Simulation summary

Calculations on monoclinic NiNaO2 with r2SCAN+U yield a shear modulus μ of 81 GPa and a tensile modulus of 199 GPa.
Calculations on Mg2Rh3Zn (Cmmm) with r2SCAN yield a shear modulus μ of 71 GPa and a tensile modulus of 183 GPa.
Calculations on PbCa3Se4 (R-3m) with r2SCAN+rVV10 yield a shear modulus μ of 34 GPa and a tensile modulus of 85 GPa.
With r2SCAN+rVV10, we obtain for Pd7WSe16 (R-3) a shear modulus μ of 28 GPa and a tensile modulus of 78 GPa.
With r2SCAN, we obtain for MnZr6Te2 (P-62m) a shear modulus μ of 53 GPa and a tensile modulus of 136 GPa.
With r2SCAN, we obtain for AlPO4 (I-4) a shear modulus μ of 24 GPa and a tensile modulus of 52 GPa. When AlPO4 (berlinite, P3121) is measured, the shear modulus is 33 GPa (single crystal, 298 K, isotropic average).
With r2SCAN+rVV10, we obtain for Bi2SnTe4 (R-3m) a shear modulus μ of 21 GPa and a tensile modulus of 51 GPa.
With r2SCAN, we obtain for Ni3Sr (R-3m) a shear modulus μ of 39 GPa and a tensile modulus of 104 GPa.
With r2SCAN, we obtain for MnHfSi (Pnma) a shear modulus μ of 105 GPa and a tensile modulus of 251 GPa.
With r2SCAN, we obtain for AgNi2Zr2 (P4/mbm) a shear modulus μ of 54 GPa and a tensile modulus of 145 GPa.
With r2SCAN, we obtain for ordered ZnSe0.8S0.2 (I-4) a shear modulus μ of 31 GPa and a tensile modulus of 81 GPa.
Calculations on CsCl-type RuSi (Pm-3m) with r2SCAN yield a shear modulus μ of 119 GPa and a tensile modulus of 313 GPa.